We ran PET-OMat-S (machine-learned potential) on Y3Fe2Co6Ni (R-3m) and found that its compression modulus is 109 GPa.

When La4Zn4SiGe3 (C2) is calculated with PBEsol, the compression modulus is 79 GPa.

We ran MACE-MPA-0 (machine-learned potential) on W3RuS4 (P-1) and found that its compression modulus is 143 GPa.

When TiPdAu (I4mm) (-1% uniaxial strain along [110]) is calculated with PBEsol, the density of electronic states g(E) within roughly 0.2 eV on either side of the Fermi level is 0.509 states/eV per atom, the Fermi velocity averaged over the Fermi surface is 3.683 10⁵ m/s, the strain-induced change in total energy is 1.513 meV atom⁻¹ and the σ_uniaxial (tensile > 0) is -2.669 GPa.

We ran PBEsol on In5GaAlSb7 (R3m) and found that its density of electronic states g(E) within roughly 0.4 eV on either side of the Fermi level is 0.540 states/eV per atom.

We ran PBE+U on Sr4TlV3O12 (I4/mmm) and found that its lattice parameter a is 7.988 Å and its unit-cell parameter c is 8.108 Å.

We ran HSE06 on β-gallium sesquiselenide (+2% uniaxial strain along [001]) and found that its calculated energy band gap is 2.10 eV. Measurements on unstrained Ga2Se3 (β, Cc) find a band gap of 1.98 eV (300 K, indirect, optical absorption).

We ran rev-vdW-DF2 on vanadium(IV) sulfide (Fmm2) and found that its spectral reflectance at 589 nm is 45.29 %, its 589 nm refractive index is 3.444, its extinction coefficient κ (λ = 589 nm) is 2.331, its 193 nm refractive index is 1.086 and its extinction coefficient κ (λ = 193 nm) is 1.792.

We ran PBEsol on Co3Ni5 (I-4m2) (on the lattice of Rh3Ni5) and found that its magnetization M is 1.09 Bohr magnetons per atom.

When MgY5Mn3Ni3 (Imm2) is calculated with optPBE-vdW, the density of electronic states g(E) within roughly 0.4 eV on either side of the Fermi level is 1.229 states/eV per atom, the spin polarization ratio near the Fermi energy is -51.20 % and the maximum atom-resolved spin moment is 3.253 μB.

When Pt4NiCu5 (P4/mmm) is calculated with vdW-DF-C09, the density of electronic states g(E) within roughly 0.2 eV on either side of the Fermi level is 1.003 states/eV per atom, the spin polarization ratio near the Fermi energy is -19.64 % and the maximum atom-resolved spin moment is 0.296 μB.

We ran PBEsol on HfSnMgN (Cmcm) (remark: doubtful: it includes the strain energy of another functional's geometry) and found that its E_f is -0.25 eV/atom.

We ran r2SCAN on WPd6Ga (P4/mmm) (-1% biaxial strain in the (100) plane) and found that its unit-cell parameter c is 7.764 Å, its crystal density is 12.61 g cm⁻³, its mean nearest-neighbor separation is 2.718 Å, its shortest Pd–neighbor distance in the first coordination shell is 2.704 Å, its distance from palladium to the furthest atom in its first coordination sphere is 2.792 Å and its strain component in the direction normal to (100) is 1.110 %.

When Fe2Co3Ge (P-3m1) is calculated with MS2, the density of electronic states g(E) within roughly 0.4 eV on either side of the Fermi level is 0.492 states/eV per atom, the spin polarization ratio near the Fermi energy is -31.90 % and the maximum atom-resolved spin moment is 3.006 μB.

When FeTl5Cd (Ama2) is calculated with PBEsol, the magnetization M is 0.38 Bohr magnetons per atom.

We ran LDA on Ag2AlGaSe4 (I-4) and found that its hole effective mass (harmonic mean over directions) is 0.255 mₑ.

When Zn2AgS4 (Fd-3m) is calculated with PBEsol, the cell volume per atom is 18.7 Å³/atom.

We ran PET-MAD-S 1.6 (machine-learned potential) on Mo15Sn2Se19 (R-3c) (-3% biaxial strain in the (0001) plane, other dimensions held) (remark: without LO-TO splitting) and found that its highest Γ-point phonon frequency is 276 1/cm.

When Ba2VInAl2S8 (P-42m) (on the lattice of Sr2VInAl2S8) is calculated with PET-OMat-S (machine-learned potential), the VRH shear modulus G is 15.24 GPa, the polycrystalline Young's modulus (Hill) is 40.92 GPa, the elastic stiffness c11 is 71.31 GPa, the elastic stiffness c12 is 24.95 GPa, the elastic stiffness c13 is 26.07 GPa and the elastic stiffness c33 is 97.50 GPa.

When VSb3Se8 (R-3m) is calculated with rev-vdW-DF2, the cell volume per atom is 25.8 Å³/atom.

When Hg2Zn2SeTe3 (P-4m2) is calculated with r2SCAN (remark: doubtful: the gap is so narrow that the bands may be inverted), the conduction-band effective mass is 0.03 mₑ.

We ran AM05 on Lu8Fe2InGa5 (I4/mmm) and found that its density of electronic states g(E) within roughly 0.4 eV on either side of the Fermi level is 0.606 states/eV per atom.

We ran PBEsol on ZrCo2SiGe (I4mm) and found that its cell volume per atom is 13.6 Å³/atom.

We ran r2SCAN on MnFe5CoNi (Immm) (remark: doubtful: it includes the strain energy of another functional's geometry) and found that its E_f is 0.01 eV/atom.

We ran PBEsol+SOC on CrFe2Rh (I4/mmm) (remark: doubtful) and found that its magnetization M is 0.60 Bohr magnetons per atom.

We ran AM05 on Cu2YMnSe4 (I-42m) and found that its magnetization M is 0.50 Bohr magnetons per atom.

When Fe2Co (P-3m1) (+2.4% biaxial strain in the (0001) plane, other dimensions held) is calculated with PBEsol+SOC, the calculated energy band gap is 0.00 eV.

When Mn2Rh3Ge (P-3m1) (at 3 GPa) is calculated with rVV10, the magnetization M is 1.50 Bohr magnetons per atom.

When NbCo3Si2 (P4/mmm) (on the lattice of NbCo3Ge2) is calculated with PBEsol+DMFT, the maximum long-time d-shell magnetic moment in the paramagnetic phase is 0.274 μB, the max. instantaneous d moment is 1.738 μB and the quasiparticle mass renormalisation is 1.501.

When Co2Ni3PtGe6 (Pm) is calculated with MACE-MPA-0 (machine-learned potential) (remark: without LO-TO splitting), the highest Γ-point phonon frequency is 252 1/cm.

When Zr2TiSe3Te3 (P3m1) is calculated with r2SCAN, the spectral reflectance at 589 nm is 35.06 %, the 589 nm refractive index is 3.109, the extinction coefficient κ (λ = 589 nm) is 1.505, the 193 nm refractive index is 1.603 and the extinction coefficient κ (λ = 193 nm) is 1.569.

When CaCoO2 (P4/mmm) (at 4 GPa) is calculated with PBEsol, the spin polarization ratio near the Fermi energy is -73.57 % and the maximum atom-resolved spin moment is 1.512 μB.